First-principles data

a-InGaZnO$_{4}$ (cooling rate 270 K/ps), O atom (bonded to 1 In and 2 Ga at 1.86 to 2.22 Å), quenched structure 7, no defects by LAK on r²SCAN geometries (remark: such values missed their lab check; a learned potential made the glass) -> C_Q (e²qQ/h) of ¹⁷O 5.29 MHz